(001)-oriented monoclinic HfO₂ with an aminated surface of 3.8 NH₂ bridges and 3.8 OH bridges per nm², reaction N-H* + MoO2Cl2 → N-MoO2Cl* + HCl at a full inhibitor layer of aniline (bound by aniline + NH2* → C6H6N* + NH3; 3.8 per nm²), less one molecule per cell,, lateral cell area 1.06 nm², under 10 Pa of gas | transition-state theory on rev-vdW-DF2//r2SCAN+rVV10 (remark: not checked against measurements; an unconfirmed saddle; the slab has a lower form; with estimated vibrations) | log10 of the site-normalised net rate (s⁻¹) at 250 °C, parallel reactions not considered 0.9 | log10 of the site-normalised net rate (s⁻¹) at 400 °C, parallel reactions not considered 0.3 | log10 of the site-normalised net rate (s⁻¹) at 550 °C, parallel reactions not considered 0.0
amorphous Al₂O₃ with 7.2 × 10¹⁴ F atoms/cm², bis(ethylcyclopentadienyl)ruthenium adsorbed on a full inhibitor layer of aniline (bound by aniline → aniline*; 0.9 per nm²), supercell area of 1.11 nm² | transition-state theory on HSE06-D3(BJ)//r2SCAN+rVV10 (remark: not checked against measurements; one patch of a glass that a learned potential made; the slab has a lower form; with estimated vibrations) | E_a(molecular desorption, 250 °C) in the Arrhenius rate law 0.88 eV | log10 of the rate constant for non-dissociative desorption in s⁻¹ at 150 °C 7.7 | log10 of the rate constant for non-dissociative desorption in s⁻¹ at 250 °C 9.7 | log10 of the rate constant for non-dissociative desorption in s⁻¹ at 350 °C 11.1